Simulation summary

[TASK] substitutional N on an O site with added F near the amorphous HfO2/amorphous In2O3 interface, 2.3 Å deep in a-In2O3, measured from interface 1 (remark: one site in one model; includes a wider rearrangement of the stack; the same calculation in HSE06 missed its lab check): transition level above valence band of amorphous In2O3 (+4/+3) = 1.00 eV